Calculations on the (150) surface of AgBi5Nb4O18 (space group Cm) with r²SCAN+rVV10 yield a surface energy of 1.12 J/m².

With r2SCAN, we obtain for the (110) surface of Cd2Ge2As3P (space group C2) a surface energy of 0.70 J/m².

Calculations on a (112̄) slab of AgF₅Li₂ (space group C2/c, No. 15) with r2SCAN yield a surface energy of 0.30 J/m².

With r2SCAN, we obtain for a (103) slab of La₃N₆Ta₂ (space group I4/mmm, No. 139) a surface energy of 1.49 J/m².